* Mo2C/GaP(110): r2SCAN with HSE06 band edges (remark: this method failed a lab check: a barrier's change between two contacts on one III–V crystal; this method failed a lab check: a barrier's change between two nitrides or other such compounds on Si or Ge) barrier height ΦBn 1.13 eV, barrier height ΦBp 1.10 eV
* cubic NiAl(110) on hexagonal YInO3(11-20): r2SCAN+rVV10 with HSE06 band edges (remark: this method failed a lab check: a barrier's change between two metals on one substrate) barrier height ΦBn 0.00341 eV, barrier height ΦBp 3.57 eV
* cubic NiAl(110) on cubic Lu2Ti2O7(110): r2SCAN+rVV10 with HSE06 band edges (remark: this method failed a lab check: a barrier's change between two metals on one substrate) barrier height ΦBn 0.587 eV, barrier height ΦBp 3.69 eV
* GdSi/AlP(001): r2SCAN with HSE06 band edges (remark: this method failed a lab check: a barrier's change between two contacts on one III–V crystal; this method failed a lab check: a barrier's change between two nitrides or other such compounds on Si or Ge; 4f levels left out) barrier height ΦBn 0.250 eV, barrier height ΦBp 2.01 eV
* Fm-3m Co(100) on F-43m AlP(100): r2SCAN+rVV10 with HSE06 band edges (remark: this method failed a lab check: a barrier's change between two metals on one substrate) barrier height ΦBn 1.31 eV, barrier height ΦBp 0.955 eV
* hexagonal Co(0001) on trigonal BaMg2P2(10-11): r2SCAN+rVV10 with HSE06 band edges (remark: this method failed a lab check: a barrier's change between two metals on one substrate) barrier height ΦBn 0.0817 eV, barrier height ΦBp 1.67 eV
* cubic Pt(110) on orthorhombic ScAlN2(110) [wurtzite (10-10)]: r2SCAN+rVV10 with HSE06 band edges (remark: this method failed a lab check: a barrier's change between two metals on one substrate) barrier height ΦBn 2.65 eV, barrier height ΦBp 1.56 eV
* Cr on SiGe(001): r2SCAN with HSE06 band edges barrier height ΦBn 0.641 eV, barrier height ΦBp 0.393 eV